Computed values

- Pb2Mn3O8 in P213: DFT-r2SCAN volume 13.3 Å³/atom
- YCu3O3 in Im-3, cubic: r2SCANh volume 13.1 Å³/atom
- CsAg in Fm-3m, cubic: r2SCAN+rVV10 volume 51.7 Å³/atom
- ScAsS in P3m1: DFT-r2SCAN volume 22.4 Å³/atom